DFT results

formula; system; functional; remark; max. stable charge state q [e]; lower end of the stable charge-state range [e]
stibnite Sb2S3; substitutional K impurity at the Sb site (KSb), on the 4c site with 6 S neighbours at a mean 2.84 Å; DD-RSH-CAM; a further charge may be stable; 0.00; -2